Calculated properties

According to r2SCAN+rVV10, Hg3HfSe2Cl6 (P21/c, No. 14) has a me* of 0.96 mₑ.

At the r2SCAN+rVV10 level, Y6AlTe3Se2 (C2/m, No. 12) shows a Fermi-level density of states g(EF) in the presence of SOC of 0.45 per eV per atom.

According to DFT (r2SCAN), FePt4 (C2, No. 5) has a magnetic moment of 1.0 μ_B/atom.

At the DFT (r2SCAN) level, ZrTaPd14 (P4/mmm) shows a Fermi-level density of states g(EF) in the presence of SOC of 0.81 per eV per atom.

According to r2SCAN+rVV10, BeTe (beryllium telluride) (R-3m, No. 166) has a Vzz(Be) of 0.059 ×10²¹ V/m², a Be-site field-gradient asymmetry parameter of 0.00, a modulus of the beryllium nuclear quadrupole coupling e²Qq/h of 0.075 MHz, a highest-frequency Be NQR line of 0.038 MHz, a Vzz(Te) of 2.33 ×10²¹ V/m² and a Te-site field-gradient asymmetry parameter of 0.00.

At the DFT (r2SCAN) level, La3Rh2Cu2Ge4 (Immm, No. 71) shows an avg. Bader charge (La) of 1.53 e, an avg. Bader charge (Rh) of -0.66 e, an avg. Bader charge (Cu) of -0.50 e and an avg. Bader charge (Ge) of -0.57 e.

At the DFT (r2SCAN) level, Ca6Co2Sn7 (C2/m, No. 12) shows an electronic DOS at the Fermi energy of 0.26 per eV per atom.

According to DFT (r2SCAN), Ra2Pt3O8 (C2/m, No. 12) has a Pt 5d orbital occupancy per atom of 7.7, a centre of gravity of the occupied Pt 5d states with respect to the top of the valence band of -4.29 eV, an O 2p orbital occupancy per atom of 5.0 and a centre of gravity of the occupied O 2p states with respect to the top of the valence band of -4.15 eV.